Simulation summary

defect chalcopyrite CdIn2Te4; DFT-PBEsol; lattice parameter a 6.236 angstrom; lattice parameter c 12.42 angstrom; ρ_calc 5.861 g/cm^3; average nearest-neighbor distance 2.809 angstrom [experiment: a = 6.204, c = 12.4 Å (thiogallate), density 5.88 g/cm³ (tetragonal)]
LiCaCrF6 in P-31c, spins alternating (0001) planes; DFT-r2SCAN; computed band-gap energy 3.7 eV
Pd2Ni2GeSi3 in #6, +4.5% shear deformation between [010] and [100]; DFT-PBE; average nearest-neighbor distance 2.352 angstrom; minimum first-shell distance around Pd 2.404 angstrom; maximum first-shell bond length around palladium 2.905 angstrom
SrPbHfTiO6 in Pmm2, -3.6% uniaxial strain along [100]; DFT-PBEsol; maximum first-shell bond length around strontium 3.158 angstrom; strain averaged over the two transverse directions 1.260 %